* C12H24INaO6 (11-20) surface (space group R-3, No. 148), outermost layer H (out of HO), subsurface H (out of 3 H), HC and O and, on the other side, outermost layer H, subsurface 2 H (out of 3 H), C, HO, O (out of HO) and C: r²SCAN+rVV10 mean surface energy γ 0.21 J m⁻², mean direction-averaged surface stress (tensile positive) 0.1 N/m
* Mg3Ta2Al18 (110) surface (space group Fd-3m, No. 227), outermost layer Mg2Al0.5 (out of Mg2TaAl4), subsurface 3 Al and, on the other side, outermost layer TaAl3.5 (out of Mg2TaAl4), subsurface 3 Al: r2SCAN mean surface energy γ 1.38 J m⁻², mean direction-averaged surface stress (tensile positive) 1.0 N/m
* ZnIn4Ga (101) surface (space group I422, No. 97), outermost layer In, subsurface Ga and, on the other side, outermost layer In, subsurface Zn: r2SCAN mean surface energy γ 0.45 J m⁻², mean direction-averaged surface stress (tensile positive) 0.9 N/m
* CuGaTeS (110) surface (space group I2_12_12_1, No. 24), outermost layer CuGaS2, subsurface CuGaTe2 and, on the other side, outermost layer CuGaTe2, subsurface CuGaS2: r2SCAN mean surface energy γ 0.35 J m⁻², occupied surface-state level above the bulk VBM 0.14 eV, mean direction-averaged surface stress (tensile positive) 0.3 N/m
* Ni3Ti-type TiPd3 (10-11) surface, outermost layer TiPd, subsurface TiPd3 and, on the other side, outermost layer 2 Pd, subsurface TiPd3: r2SCAN mean surface energy γ 1.98 J m⁻², mean direction-averaged surface stress (tensile positive) 1.9 N/m
* Hf3SiO8 (space group P-43m), (110) surface, ending in HfSiO4 over 2 O and, on the other side, ending in 2 O over 2 Hf: r2SCAN mean surface energy γ 1.72 J m⁻², occupied surface-state level above the bulk VBM 0.89 eV, mean direction-averaged surface stress (tensile positive) 0.4 N/m
* TmRhSn (11-21) surface (space group P-62m, No. 189), outermost layer Rh, subsurface Sn and, on the other side, outermost layer 2 Rh, subsurface 2 Tm: r2SCAN mean surface energy γ 1.24 J m⁻², mean direction-averaged surface stress (tensile positive) 1.7 N/m
* Ca11Bi10 (110) surface (space group I4/mmm, No. 139), outermost layer Ca2Bi (out of Ca4Bi), subsurface Ca and, on the other side, outermost layer 2 Ca (out of Ca4Bi), subsurface Ca4Bi8: r²SCAN+rVV10 mean surface energy γ 0.69 J m⁻², mean direction-averaged surface stress (tensile positive) 0.6 N/m